Calculated properties

The (110) surface of NaCuC2 (space group P4/mmm) (13.1 Å film) was studied in HLE17, where its computed smallest direct gap equals 2.418 eV.
Within PBEsol+DMFT, TiCr2O6 (space group P-31m) is found to have a largest lasting moment of a d shell in the paramagnet of 1.863 μB, a largest instantaneous moment of a d shell of 2.335 μB and a mass enhancement of the quasiparticles of 3.813.
Neutral V_Se (site 4 of 5) in Sn₂Ti₂SSe₇ (space group P1) (pure-element reservoirs, 36-atom supercell) was studied in rVV10, where its defect formation energy equals 0.56 eV.
Within r²SCAN, the (112̄0) surface of InHf₂N (space group R3m) (slab thickness = 4.8 Å) is found to have a mean distance to the nearest neighbour of 2.330 Å, a distance between the film's outermost nuclei of 3.267 Å and a shortest distance between two atoms of 2.053 Å.
Within mBEEF, a neutral Zn-on-Au antisite in Au4Zn3In (space group P4/mmm) (32-atom cell) is found to have a density of states within about 0.4 eV of the Fermi level of 0.231 states/eV per atom.
PdSr₂Ba (space group Cmcm) was studied in GGA-PBEsol, where its density of states within about 0.2 eV of the Fermi level equals 0.570 states/eV per atom, its shear modulus (Hill average) equals 9.98 GPa, its Young's modulus (Hill average) equals 25.29 GPa, its Poisson's ratio (Hill average) equals 0.267, its longitudinal speed of sound in a polycrystal equals 2.648 km/s and its transverse speed of sound in a polycrystal equals 1.494 km/s.
Zn_Cd in HgCd₂S₂Te (space group I4̄m2) (1 of 10 replaced) was studied in r²SCAN, where its lattice constant a equals 4.332 Å, its lattice constant c equals 18.02 Å, its mean distance from the doped site to its 4 nearest neighbours equals 2.505 Å and its change in volume per atom equals -1.570 %.
Within HSE, ZrYGe (space group I4/mmm) (remark: doubtful: it includes the strain energy of another functional's geometry) is found to have an energy of formation of -0.79 eV per atom.
Within HSE, the (010) surface of Au₅Ta (space group Amm2) (slab thickness = 5.6 Å) (remark: doubtful: it includes the strain energy of another functional's geometry) is found to have a surface energy of 0.99 J/m².
The (112̄0) surface of Ga₃BN₃P (space group P3m1) (slab thickness = 7.9 Å) was studied in WC, where its electron affinity equals 3.97 eV.
Within HSE, MoW₂ZrN₂ (space group P4mm) is found to have a bulk modulus of 283 GPa.
The (112̄0) surface of SrBaF₂ (space group R3̄m) (slab thickness = 11.0 Å) was studied in HISS+SOC, where its work function equals 2.14 eV.